tetragonal Ta$_{9}$VO$_{25}$ (space group I$\bar{4}$, tetragonal), pair: Ta V / a learned potential / minimum MLIP antisite pair formation energy (cells relaxed with the MLIP, not with DFT): 1.41 eV / E(lowest other ordering) − E(crystal) from an ML potential (ML-relaxed cells without DFT relaxation, smallest cells only unless clearly negative in another): 39 meV atom⁻¹
monoclinic Ag$_{2}$PdF$_{5}$ (space group C2/c, monoclinic) / r2SCAN meta-GGA / largest local moment: 0.52 μB / μ_0M_s: 0.00 T / FM stabilisation energy against the most favourable competing order: -89 meV per magnetic atom